Simulation summary

formula  system  functional  remark  (0/1-) level's depth below the conduction band minimum [eV]  (0/1-) level relative to the valence band maximum [eV]
O interstitial in amorphous InGaZnO₄ (cooling rate 270 K/ps)  at a site where it rests at charge 0 as a peroxide ion, with O bonded to Zn at 2.00 Å, In at 2.07 Å, Ga at 2.30 Å, and O bonded to Ga at 1.95 Å, In at 2.31 Å, In at 2.56 Å  HISS  a learned potential made the glass; not checked against measurements, and a related check on crystals missed; a single hole may be bound too weakly; one site in one model  1.03  2.47